Calculated properties

hexagonal Hf (0001) on a trigonal CaO2H2 (0001) substrate was studied in r²SCAN+rVV10, where its shortest distance across equals 2.17 Å and its interface dipole equals 3.37 eV.
cubic TaN (100) on a hexagonal GaN (10-10) substrate was studied in r²SCAN+rVV10, where its shortest distance across equals 1.95 Å and its interface dipole equals -1.12 eV.
Within r²SCAN+rVV10, cubic LaPb3 (111) on a cubic BAs (111)B substrate is found to have a shortest distance across of 3.12 Å.
Within r²SCAN+rVV10, P6/mmm BaAg5(0001) on P-421m AgYTe2(001) is found to have a shortest distance across of 2.80 Å and an interface dipole of -0.0157 eV.
W (100) (Im-3m) on a cubic ZnTe (100) substrate, coincidence cell 2 was studied in r²SCAN+rVV10, where its shortest distance across equals 2.63 Å and its interface dipole equals 0.967 eV.
F-43m BN(110) on Fd-3m C(110) was studied in r²SCAN+rVV10, where its shortest distance across equals 1.52 Å.
Within r²SCAN+rVV10, tetragonal TiSb2 (110) on a monoclinic ZrO2 (110) substrate is found to have a shortest distance across of 1.85 Å and an interface dipole of 2.05 eV.
hexagonal Ti3Se4 (10-10) on a cubic NaBr (110) substrate was studied in r²SCAN+rVV10, where its shortest distance across equals 2.62 Å and its interface dipole equals 1.30 eV.
cubic CuAu3 (100) on a cubic MgO (100) substrate was studied in r²SCAN+rVV10, where its shortest distance across equals 2.03 Å and its interface dipole equals 1.69 eV.
hexagonal WC (10-11) on a cubic Li3Sb (110) substrate, coincidence cell 2 was studied in r²SCAN+rVV10, where its shortest distance across equals 2.25 Å and its interface dipole equals 0.265 eV.
Within r²SCAN+rVV10, tetragonal In (101) on an orthorhombic CaSnO3 (010) substrate is found to have a shortest distance across of 2.19 Å and an interface dipole of -0.374 eV.
Within r²SCAN+rVV10, W (110) (Im-3m) on a rhombohedral InGaZnO4 (11-20) substrate is found to have a shortest distance across of 1.92 Å and an interface dipole of 1.06 eV.
Within r²SCAN+rVV10, Pnnm CuSe2(001) on Pmc21 AlGaN2(010) [wurtzite (10-10)] is found to have a shortest distance across of 1.98 Å and an interface dipole of 1.41 eV.
Within r²SCAN+rVV10, hexagonal WSe2 (0001) on a rhombohedral B (10-11) substrate is found to have a shortest distance across of 2.20 Å and an interface dipole of -0.372 eV.
P21/m MoTe2(001) on R-3m BaGeF6(11-20) was studied in r²SCAN+rVV10, where its shortest distance across equals 3.01 Å and its interface dipole equals -0.0636 eV.
monoclinic Ta2Se3 (10-1) on a hexagonal GaN (10-10) substrate was studied in r²SCAN+rVV10, where its shortest distance across equals 2.55 Å and its interface dipole equals -0.396 eV.
Within r²SCAN+rVV10, tetragonal TaRu (111) on a hexagonal AlN (10-10) substrate, coincidence cell 2 is found to have a shortest distance across of 1.99 Å and an interface dipole of -0.343 eV.
P41212 Ti5Si4(001) on Fm-3m RbCl(100) was studied in r²SCAN+rVV10, where its shortest distance across equals 2.49 Å and its interface dipole equals 1.97 eV.
Within r²SCAN+rVV10, hexagonal Co (10-11) on a tetragonal MgF2 (100) substrate is found to have a shortest distance across of 2.07 Å and an interface dipole of -0.289 eV.
tetragonal Pt2Si (112) on a hexagonal ZnO (11-20) substrate was studied in r²SCAN+rVV10, where its shortest distance across equals 1.69 Å and its interface dipole equals 0.397 eV.
Within r²SCAN+rVV10, Cmcm TiSi2(021) on Fm-3m MgO(100) is found to have a shortest distance across of 1.82 Å and an interface dipole of 2.07 eV.
Within r²SCAN+rVV10, P6/mmm LaZn5(10-10) on P-3m1 MgBr2(0001), fit 2 is found to have a shortest distance across of 2.95 Å and an interface dipole of 0.710 eV.
Pm-3m RuAl(100) on Pa-3 PtP2(100) was studied in r²SCAN+rVV10, where its shortest distance across equals 2.21 Å and its interface dipole equals -0.911 eV.
hexagonal MnSb (10-10) on a cubic CaS (100) substrate was studied in r²SCAN+rVV10, where its shortest distance across equals 3.11 Å and its interface dipole equals 0.922 eV.
Within r²SCAN+rVV10, monoclinic CuAl (11-2) on a cubic AlSb (110) substrate is found to have a shortest distance across of 2.53 Å and an interface dipole of -0.0941 eV.
Within r²SCAN+rVV10, cubic NbC (100) on a cubic KCl (100) substrate is found to have a shortest distance across of 3.10 Å and an interface dipole of 1.45 eV.
orthorhombic Ga (111) on a cubic InAs (110) substrate was studied in r²SCAN+rVV10, where its shortest distance across equals 2.43 Å and its interface dipole equals -0.359 eV.
Within r²SCAN+rVV10, Fm-3m Pt(111) on P2/c MgWO4(110), fit 3 is found to have a shortest distance across of 2.07 Å and an interface dipole of 0.617 eV.
Within r²SCAN+rVV10, hexagonal NbN (10-10) on a cubic CuI (110) substrate is found to have a shortest distance across of 1.93 Å and an interface dipole of 0.617 eV.
Within r²SCAN+rVV10, tetragonal RuO2 (100) on a tetragonal ZrSiO4 (100) substrate, coincidence cell 3 is found to have a shortest distance across of 2.06 Å and an interface dipole of 0.238 eV.
hexagonal V2AlC (0001) on a cubic CaO (100) substrate was studied in r²SCAN+rVV10, where its shortest distance across equals 1.95 Å and its interface dipole equals 3.41 eV.
Within r²SCAN+rVV10, R-3c Al2O3(01-12) on P41212 SiO2(001) is found to have a shortest distance across of 1.68 Å and an interface dipole of -2.01 eV.